Compound  Space group  Case  Functional  Remark  Result  experiment
wurtzite AlSb  -  -  r²SCAN  -  theoretical E_g^dir 1.380 eV  AlSb (zincblende, F-43m): smallest direct gap = 2.39 eV (0 K)
Zn₃InAlSe₆  R3, #146  +3% biaxial strain in the (0001) plane, other dimensions held  r²SCAN  -  threshold energy for strong absorption (10 per micrometer) 3.114 eV; reflectivity at 589 nm 22.00 %; n at 589 nm 2.759; extinction coefficient k at 589 nm 0.138; n at 193 nm 2.323; extinction coefficient k at 193 nm 1.993  -
Na₂YScTe₄  P2/m, #10  -  r2SCAN-L  -  hole conductivity effective mass (directional harmonic mean) 0.358 m_0  -
CoPdNi  Imm2, #44  -  MACE-MPA-0 (machine-learned potential)  -  compression modulus 181 GPa  -
Na₂AlFeO₄  P2/m, #10  -  mTASK  -  maximum site-projected spin moment 4.271 μ_B  -
GeH₄  I4̄3m, #217  at 1 GPa  HSE06+D3  doubtful  hole conductivity effective mass (directional harmonic mean) 0.954 m_0  -
Ti₂Ta₃Hf₃  Immm, #71  -  GGA-PBEsol  -  formation energy per atom 0.16 eV/atom  -
Hg₂Zn₂SSe₃  R3m, #160  -  Stillinger-Weber (force field)  -  Hill shear modulus 24.18 GPa; VRH-averaged elastic modulus E 64.41 GPa; elastic modulus C11 101.1 GPa; elastic modulus C12 49.21 GPa; elastic modulus C13 43.36 GPa; elastic modulus C33 100.7 GPa  -
Hf₂Re₃Fe  R3̄m, #166  -  GGA-PBEsol  -  V/N 16.1 Å3/atom  -
Ta₂WB₆  R3̄m, #166  -2% uniaxial strain along [11-20]  GGA-PBEsol  -  V/N 8.9 Å3/atom  -
Fe₃RhSi₄  R3, #146  -  GGA-PBEsol  -  mean density of states in a window of roughly ±0.2 eV centred on E_F 0.755 states/eV per atom; spin polarization around the Fermi energy 21.15 %; Hill shear modulus 113.3 GPa; VRH-averaged elastic modulus E 291.1 GPa; elastic modulus C11 373.5 GPa; elastic modulus C12 143.1 GPa  -
Cu₂HgSiS₂TeSe  P1, #1  -  GGA-PBEsol  -  V/N 21.6 Å3/atom  -
Ni₄Rh₅Zn  P4/mmm, #123  -  MACE-MPA-0 (machine-learned potential)  -  lowest q = 0 optical phonon frequency ν_opt (minus sign if imaginary) 74.14 cm^-1  -
In3Te  Imm2  -  PET-OMAD-S (machine-learned potential)  -  V/N 27.9 Å3/atom  -
ScRhPtSn  I-4m2  -  PBEsol+DMFT  -  maximum dynamically screened moment of a d shell in the paramagnetic state 0.076 μ_B; highest instantaneous on-site magnetic moment of the d electrons 1.161 μ_B; effective mass enhancement 1.053  -
β′-TaRu  -  +0.5% biaxial strain in the (100) plane  TM  -  reflectivity at 589 nm 50.84 %; n at 589 nm 4.194; extinction coefficient k at 589 nm 2.673; n at 193 nm 1.261; extinction coefficient k at 193 nm 3.193  -
Mn₃As₂O₈  P1̄, #2  -  GGA-PBEsol  not the ground state  magnetic moment per atom 1.15 μ_B/atom  -
Co₂PdNi₂  C2/m, #12  -  EAM (force field)  -  V/N 11.9 Å3/atom  -
In₄HgTe₃  P2/c, #13  -  r²SCAN  -  length of lattice vector a 7.681 angstrom; lattice constant b 8.805 angstrom; c 7.547 angstrom; density ρ 7.181 g/cm³; mean distance to the closest neighbouring atom 3.075 angstrom; interaxial angle β in the conventional cell 109.1 °  -
Pt₄NiCd  P4/mmm, #123  -  GGA-PBEsol  -  lowest q = 0 optical phonon frequency ν_opt (minus sign if imaginary) 57.85 cm^-1  -
ZrAu₃S₄  P4̄3m, #215  -  r²SCAN  doubtful  V/N 26.3 Å3/atom  -
HfWAg  P4/nmm  -  r2SCAN+SOC  -  formation energy per atom -0.03 eV/atom  -
LiAgAl₂Sn₂Se₈  Imm2, #44  -  GW (G₀W₀@PBEsol)  -  theoretical VBM–CBM gap 0.59 eV  -
C₆H₉GaF₃NO  P2₁/c, #14  -  rVV10  -  theoretical E_g^dir 3.643 eV  -